## monoclinic Ba$_2$CuNiO$_4$ [C2/m, no. 12], (001)-plane biaxial strain: -1%
HSE06 hybrid DFT results
longest distance from Cu to its first shell of neighbours: 1.950 Å
strain normal to the (001) plane: 0.623 %

## monoclinic AgCuGa$_2$Te$_3$S [Cm, no. 8], (001)-plane biaxial strain: +3%
r2SCAN meta-GGA results
longest distance from Cu to its first shell of neighbours: 2.278 Å
strain normal to the (001) plane: -3.666 %

## orthorhombic Cu$_2$GeS$_3$ [Imm2, no. 44], ε_[010] = -2.25%, uniaxial
r2SCAN meta-GGA results
longest distance from Cu to its first shell of neighbours: 2.294 Å
mean transverse strain: 0.657 %

## chalcostibite CuSbS$_2$ [Pnma, no. 62], (001)-plane biaxial strain: -0.5%
r2SCAN meta-GGA results
longest distance from Cu to its first shell of neighbours: 2.303 Å
strain normal to the (001) plane: 0.440 %

## orthorhombic Ca$_2$CuO$_3$ [Immm, no. 71], ε_[100] = -3%, uniaxial
r2SCAN meta-GGA results
longest distance from Cu to its first shell of neighbours: 1.940 Å
mean transverse strain: 0.345 %

## orthorhombic Sc$_3$NiCu$_2$ [Cmmm, no. 65], (001)-plane biaxial strain: -1.5%
r2SCAN meta-GGA results
longest distance from Cu to its first shell of neighbours: 2.810 Å
strain normal to the (001) plane: 1.679 %

## Sr2CuO3 [Immm], +2% uniaxial strain along [001]
r2SCAN meta-GGA results
longest distance from Cu to its first shell of neighbours: 1.968 Å
mean transverse strain: -0.550 %

## Cu2CdSnSTe3 [Cm], at 1 GPa
r2SCAN meta-GGA results
longest distance from Cu to its first shell of neighbours: 2.275 Å
change in volume: -1.782 %

## triclinic CuGeF$_6$ [P$\bar{1}$, no. 2], (001)-plane biaxial strain: -1.5%
HSE06 hybrid DFT results
longest distance from Cu to its first shell of neighbours: 1.937 Å

## orthorhombic Cu$_2$ZnSiSe$_2$Te$_2$ [Fmm2, no. 42], ε_[001] = +2%, uniaxial
r2SCAN meta-GGA results
longest distance from Cu to its first shell of neighbours: 2.556 Å
mean transverse strain: -0.712 %

## Ta3Ru4Cu [Pmmm], +4.5% uniaxial strain along [001]
r2SCAN meta-GGA results
longest distance from Cu to its first shell of neighbours: 3.166 Å
mean transverse strain: -1.275 %